DFT results

At the rev-vdW-DF2//r2SCAN+rVV10 level, the reaction [CH2O3S]H* + RuO4 → [CH2O3S]ORuO2(OH)* at a full inhibitor layer of methanesulfonic acid (bound by MeSO3H + NH2* → CH3SO3* + NH3; 3.4 per nm²) on amorphous Si3N4 with 4.3 NH2 and 4.3 NH per nm² (1.16 nm² cell) (remark: not checked against measurements; an unconfirmed saddle; its edge-sharing tetrahedra may be unusually reactive; one patch of a glass that a learned potential made; the slab has a lower form) shows a transition-state energy referenced to the reactants at infinite separation of 1.16 eV and a transition-state energy relative to the adsorbed state of 1.59 eV.
At the r²SCAN level, TaLiO3 (R3c) (LiNbO3-type structure, in tension along [10-10], other stresses relaxed) shows a lateral strain ε_lat parallel to [-12-10] at 1% axial extension of -0.1 %, a lateral strain ε_lat parallel to [-12-10] at 2.5% axial extension of -0.3 %, a lateral strain ε_lat parallel to [-12-10] at 5% axial extension of -0.6 %, a lateral strain ε_lat parallel to [-12-10] at 7.5% axial extension of -0.9 %, a lateral strain ε_lat parallel to [-12-10] at 8.8% axial extension of -1.0 % and a lateral strain ε_lat parallel to [-12-10] at 9.5% axial extension of -0.9 %.
At the RPBE level, interstitial O at the coincidence interface of C54 TiSi2(001) with bcc Ta(110) (one solute atom per 1.18 nm², matched at 6:15 surface cells, rotated by 10.7°, Ta strained by 1.6% and 0.2%, with a the shortest axis and c the longest) (remark: not checked against measurements; an idealized interface, with no sites tried inside the Ta) shows a ΔE_seg for the preferred segregation site, vs an interstitial site in bulk TiSi2 (<0 = bound) of -2.54 eV.
According to transition-state theory on rev-vdW-DF2//r2SCAN+rVV10, tetrakis(dimethylamido)molybdenum adsorbed on a full inhibitor layer of bis(dimethylamino)dimethylsilane (bound by SiMe2(NMe2)2 → SiC6H17N2* + ½ H2; 2.0 per nm²), less one molecule per cell, on clean (110) surface of molybdenum (1.54 nm² cell) (remark: not checked against measurements; the inhibitors move aside, over an unknown barrier; with estimated vibrations) has an Arrhenius activation energy of molecular desorption at 250 °C of 1.43 eV, a log10 of the rate constant for non-dissociative desorption in s⁻¹ at 150 °C of 5.2, a log10 of the rate constant for non-dissociative desorption in s⁻¹ at 250 °C of 8.5 and a log10 of the rate constant for non-dissociative desorption in s⁻¹ at 350 °C of 10.7.
According to HSE06 on r2SCAN geometries, an O atom (bonded to 2 In and 1 Zn; 3.83 Å from the defect) at an O vacancy (charge +2; the missing O was bonded to 3 In; nearest metals In at 1.9 Å, In at 2.2 Å, In at 2.6 Å, In at 3.5 Å and In at 3.7 Å) in amorphous In-Ga-Zn oxide (In:Ga:Zn = 10:1:1) (remark: such values missed their lab check; a learned potential made the glass; the structure isn't a minimum in HSE06; includes a lasting rearrangement of the glass) has a NQCC C_Q for ¹⁷O of 5.51 MHz.
At the a collision-limit estimate on ωB97M(2)//PBE0-D3(BJ) level, the gas-phase reaction AlMe2(nPr) → AlMe2 + nPr (remark: not checked against measurements) shows a common logarithm of an upper bound on the high-pressure-limit rate constant in s⁻¹ at 200 °C of -17.5, a common logarithm of an upper bound on the high-pressure-limit rate constant in s⁻¹ at 300 °C of -11.1 and a common logarithm of an upper bound on the high-pressure-limit rate constant in s⁻¹ at 400 °C of -6.6.
At the scalar-relativistic Hartree-Fock level, the Al–Zr pair (neutral atoms, isolated) (lowest electronic state found, spin-unrestricted) (remark: unlike r2SCAN's) shows a number of unpaired electrons (nα − nβ) at r = 2 Å of 5.
According to rev-vdW-DF2, In on N's site in free-standing monolayer h-BN (remark: a further charge may be stable) has a stable charge state at midgap Fermi level of 0.00 e.
At the harmonic transition-state theory on RPBE//rev-vdW-DF2 level, splitting of CHCHCHC* into CHCHC* and CH* on the (0001) face of ruthenium with preadsorbed oxygen at 11.8 × 10¹⁴ cm⁻² (1.02 nm² cell) shows a 200 °C forward rate constant, log10(k/s⁻¹) of 2.1, a 300 °C forward rate constant, log10(k/s⁻¹) of 4.0 and a 400 °C forward rate constant, log10(k/s⁻¹) of 5.3.
At the r2SCAN+rVV10 level, near-interface regular In–O bond, a-HfO2 on a-InGaZn4O7 (0.7 Å into the amorphous InGaZn4O7 from interface 2, total charge 0, reaction: among the atoms of In-O + H2O, a step that breaks Zn-O, O-Hf, Hf-O, Hf-O and O-H and forms In-O, Zn-O, Hf-O and O-H) (remark: one path at one site in one model; not checked against measurements) shows an energy difference between final and initial states, E_f − Ei of 0.01 eV.
At the RPBE on rescaled r2SCAN geometries level, an unsupported 0.9-nm-thick nanosheet with (0001) faces, made of Pd2Si (P-62m) (5 atomic layers, both faces Pd/Si-terminated and cut 1.75 Å above the next Pd/Si layer) shows a density of states at the Fermi level of 0.199 states/(eV atom).
According to r2SCAN+rVV10, Sb_3/NH-TiN(111) (full NH layer on the next N sites) (unreacted with the surface) (remark: this method missed its lab check; an idealized termination) has an energy of the heaped or upright form less the flat-lying form of 0.27 eV.
According to HSE, a vacancy of C next to interstitial H in 4H-SiC (P63mc) (4H polytype, charge 0, spin 1/2, on the quasi-cubic site of C, about Cs symmetry, nucleus: Si with 1 H at 1.75 Å and 3 C at 1.87 to 1.90 Å, with the most spin) has an atomic spin population (Voronoi partitioning) of 0.273 electrons, an atomic s spin population ρs (PAW sphere) of 0.042 electrons, a Np↑ − Np↓ in the atom's PAW sphere of 0.135 electrons and a d-orbital spin population in the atom's PAW sphere of 0.004 electrons.
At the r2SCAN+rVV10 level, the etch step (*Si)SiH3 + H(g) → *Si• + SiH4(g) (H• breaking the last Si-Si back bond; once the site has reacted with 2 H2) on Si(111):H with one H per top Si (1.15 nm² cell) (remark: this method missed its lab check on barriers; its electronic state is in doubt; no saddle was found; semilocal DFT tends to lower or remove radicals' barriers) shows an overall barrier including desorption (largest rise from any state to a later one) of 0.21 eV.
According to r2SCAN+rVV10//rev-vdW-DF2, the reaction SiCl2I* → SiCl2* + I* on Ru/Si-terminated CsCl-type RuSi(110) (remark: the same calculation in rev-vdW-DF2 missed its lab check; the saddle has no imaginary mode on a rigid slab) has a reaction barrier measured from the adsorbed reactant of 0.22 eV.
At the GGA-PBEsol level, Au on Al's site in B2 RuAl (Pm-3m) (remark: not checked against measurements) shows a relaxation volume of 4.7 Å^3, a biaxial strain coefficient of the formation energy, (001) plane, tensile strain positive of -67 meV/% and a formation energy change per unit tensile strain under [100] uniaxial stress of -23 meV/%.
At the transition-state theory on rev-vdW-DF2//r2SCAN+rVV10 level, the reaction O-[C6H11]* + Ru(EtCp)2 → O-Ru(EtCp)* + [C6H11]EtCp (Ru(EtCp)2 = bis(ethylcyclopentadienyl)ruthenium) at a full inhibitor layer of 3-hexyne (bound by hexyne + H* → C6H11*; 2.7 per nm²), less one molecule per cell, on non-crystalline TiO2 with 4.1 surface OH groups per square nanometer (1.46 nm² cell, gas at 10 Pa) (remark: not checked against measurements; an unconfirmed saddle; one patch of a glass that a learned potential made; with estimated vibrations) shows a log10(r_net / s⁻¹) per site at 150 °C, competing reactions neglected of -18.8, a log10(r_net / s⁻¹) per site at 250 °C, competing reactions neglected of -14.9 and a log10(r_net / s⁻¹) per site at 350 °C, competing reactions neglected of -12.5.
According to ωB97M-V//ωB97X-D3(BJ), the gas-phase dissociative ionization e⁻ + Ga(dmae) → Ga + dmae⁺ (rearranged) + 2 e⁻ (dmae: 2-dimethylaminoethoxo) (remark: not checked against measurements) has a minimum energy thermochemically required for the reaction at 0 K of 9.23 eV.
At the PBE0-D3(BJ)/SMD//B3LYP-D4 with no outer waters and a literature proton hydration energy level, the aqueous half-reaction [Fe(OH)3(H2O)3] + e⁻ ⇌ [Fe(OH)3(H2O)]⁻ + 2 H2O (remark: the same calculation in ωB97M-V/SMD missed its lab check; the method's mean absolute error on like measurements is 0.38 V) shows a standard redox potential (vs. SHE) of -0.21 V.
According to ωB97M-V//ωB97X-D3(BJ), gaseous V(SiH3)3⁺ (rearranged, cation of: tris(silyl)vanadium) has a spin degeneracy of the electronic ground state of 4.
According to DD-PBE0, hydrogen interstitial (H_i) in a-In-Ga-Zn-O with In:Ga:Zn = 2:1:1 (171-atom sample no. 7, Fermi level at the conduction band minimum, against ½H2) (remark: a learned potential made the glass; not checked against measurements; includes a lasting rearrangement of the glass) has an E_form at the most stable site (OH beside 2 trapped e⁻, q = -1) of -0.51 eV.
At the LAK + Landauer transport level, Si at the Σ3 (112)[1-10] symmetric tilt grain boundary in fcc Ir (substituting for Ir, 2.76 solute atoms per nm²) (remark: the same calculation in r2SCAN missed its lab check on pure metals' clean boundaries; may not be converged) shows a solute-induced increase in specific grain boundary resistance of 0.144 fΩ m², an ASR (area-specific resistance) of 0.747 fΩ m², a R̄ of 59.5 % and a Landauer conductance per unit area of 0.7969 ×10¹⁵ S/m².
At the rev-vdW-DF2 level, the RhO/Rh(211) adsorption system shows a nearest-neighbor distance from adsorbate Rh to surface Rh of 2.55 angstrom, a shortest O-Rh distance (adsorbate O, surface Rh) of 2.00 angstrom and an intramolecular Rh–O bond length of the adsorbed species of 2.00 angstrom.
At the r²SCAN level, Ta at an interstitial site (Ta_i) in wurtzite AlN (P6_3mc) (remark: the spin is unsure; a lower state may be missing) shows an unpaired-electron count n_unp at a net charge of +5 of 0.0, an unpaired-electron count n_unp at a net charge of +3 of 2, an unpaired-electron count n_unp at a net charge of 0 of 1, an unpaired-electron count n_unp at a net charge of -1 of 0.0, a local magnetic moment on the Ta atom in charge state +3, within its PAW sphere of 1.12 μB and a local magnetic moment on the Ta atom in charge state 0, within its PAW sphere of 0.46 μB.